First-principles data

With PBEsol at r²SCAN's lattice, we obtain for Si on C's site next to Ti on Si's site in 4H-SiC (space group P63mc) (4H polytype, charge +3, Cs symmetry) (remark: the ground state's spin is unsure) a mean Si–C distance (defect Si to 3 C neighbours) of 1.855 Å.